EAM (force field) run on B2 cobalt monoaluminide, 12 GPa finished: cell volume per atom = 10.2 Å³ per atom
PET-OMAD-S (machine-learned potential) run on ordered RbO3I0.5Br0.5 (R3m, No. 160) finished: Voigt–Reuss–Hill shear modulus = 13.99 GPa, Hill-averaged Young's modulus = 34.15 GPa, elastic tensor component C11 = 45.12 GPa, elastic tensor component C12 = 12.93 GPa, elastic tensor component C13 = 11.03 GPa, elastic tensor component C33 = 28.22 GPa
DFT-HSE06 run on zinc silicon nitride (P3m1, No. 156), under biaxial strain of +1% in the (10-10) plane finished: theoretical lowest direct bandgap = 1.927 eV
DFT-PBEsol run on L12 NbZn3 finished: a-axis length = 3.881 Å, D_calc = 8.212 g/cc, mean nearest-neighbour distance = 2.744 Å; vs measured: a = 3.932 Å (Cu3Au type)